Computed values

Calculations on Pd2AsTe in P-6m2 with r2SCAN+SOC yield a mean atomic volume of 19.7 Å^3/atom.
With GGA-PBEsol, we obtain for an ultrathin sheet of WReSeS3 (remark: doubtful: the cell and its end members may not have kept one structure) a mixing energy relative to isostructural WReS4 and WReSe4 sheets of -9.873 meV per atom.